Pt₇Cu [Fm3̄m], +2% biaxial strain in the (001) plane by PET-OMat-S (machine-learned potential) → total energy per atom referenced to zero strain 5.620 meV/atom, average of the two in-plane principal stresses (tension taken as positive) 2.907 GPa
CdZn₂BiSb [P3̄m1], -0.5% biaxial strain in the (0001) plane by PET-OMAD-S (machine-learned potential) → total energy per atom referenced to zero strain 0.285 meV/atom, average of the two in-plane principal stresses (tension taken as positive) -0.377 GPa
RaSr₂PdO₅ [Immm], +0.8% uniaxial strain along [010] by PET-MAD-S 1.6 (machine-learned potential) → total energy per atom referenced to zero strain 0.496 meV/atom, axial stress under uniaxial loading (tensile positive) 1.255 GPa
W3MoSe4Te4 [Cm], -1% uniaxial strain along [100] by MACE-MPA-0+D3(BJ) (machine-learned potential) → total energy per atom referenced to zero strain 0.390 meV/atom, axial stress under uniaxial loading (tensile positive) -0.556 GPa